First-principles data

Calculations on Ru₂Al₃ (space group I4/mmm, no. 139) (+1.12% shear strain between [100] and [001]) with PET-MAD-S 1.6 (machine-learned potential) yield a strain-induced change in total energy of 0.655 meV/atom and a σ_shear of 1.373 GPa.
Calculations on Ba2Cd3Ag (space group R-3m) (on the lattice of Ba2Mg3Ag) with N12 yield a density of states within about 0.2 eV of the Fermi energy of 0.873 states/eV per atom.